formula; case; theory; remark; energy to press the molecule through the layer, relative to the gas [eV]
Al(CH3)3 adsorbed on Al-terminated Al3Ta(110) precovered with 5.7 I per nm²; 1.4 nm² cell; RPBE//rev-vdW-DF2; a rough estimate, and no saddle; 1.68